Computed values

DFT-r2SCAN run on monoclinic FeCr3Zr2 (space group C2/m) finished: states at the Fermi level = 0.67 per eV per atom